Calculated properties

According to PBEsol, LaIr2Si2 (I4/mmm) has a magnetic moment of 0.00 μB per atom.
According to r²SCAN, GaCaNaH6 (#7) (NSP calculation) has a density of 2.26 g/cm³ and a cohesive energy of 2.46 eV/atom.